TiHfBiLiO6 (space group #146) by DFT (PBEsol) -> ρ_calc 7.401 g cm⁻³, mean nearest-neighbour distance 2.001 Å, a-axis length 5.471 Å, lattice parameter c 13.98 Å, avg. distance from Ti to its 3 NNs 1.888 Å, avg. distance from Hf to its 3 NNs 1.999 Å
Ga4SbAs3 (space group #215) by DFT (PBE) -> ρ_calc 5.136 g cm⁻³, mean nearest-neighbour distance 2.529 Å, a-axis length 5.870 Å, avg. distance from As to its 4 NNs 2.515 Å, avg. distance from Sb to its 4 NNs 2.625 Å
cubic spinel In2CdO4 by DFT (PBE) -> ρ_calc 6.638 g cm⁻³, mean nearest-neighbour distance 2.219 Å, a-axis length 9.332 Å, avg. distance from Cd to its 4 NNs 2.234 Å [experiment: density 6.92 g/cm³ (spinel, powder), a = 9.115 Å (spinel)]
NbZr3B8 (space group #191) by DFT (PBE) -> ρ_calc 6.264 g cm⁻³, mean nearest-neighbour distance 2.047 Å, a-axis length 6.304 Å, lattice parameter c 3.490 Å, avg. distance from Zr to its 12 NNs 2.525 Å, avg. distance from Nb to its 12 NNs 2.509 Å
InAl2GaO6 (space group R3) by DFT (PBE) -> ρ_calc 5.556 g cm⁻³, mean nearest-neighbour distance 1.926 Å, a-axis length 5.066 Å, lattice parameter c 13.49 Å, avg. distance from Al to its 6 NNs 1.955 Å, avg. distance from Ga to its 6 NNs 2.034 Å
Ta4W2CN5 (space group Pm) by DFT (PBE) -> ρ_calc 14.20 g cm⁻³, mean nearest-neighbour distance 2.073 Å, a-axis length 5.199 Å, cell parameter along the b axis 2.901 Å, lattice parameter c 9.099 Å, β (conventional cell) 90.16 degrees
AlGa2InSc4N8 (space group #8) by DFT (PBEsol) -> ρ_calc 5.611 g cm⁻³, mean nearest-neighbour distance 2.145 Å, a-axis length 20.19 Å, cell parameter along the b axis 3.113 Å, lattice parameter c 5.417 Å, β (conventional cell) 95.07 degrees
Al3Ru2Co (space group #164) by DFT (PBEsol) -> ρ_calc 7.507 g cm⁻³, mean nearest-neighbour distance 2.513 Å, a-axis length 4.146 Å, lattice parameter c 5.083 Å, avg. distance from Ru to its 8 NNs 2.542 Å, avg. distance from Co to its 8 NNs 2.535 Å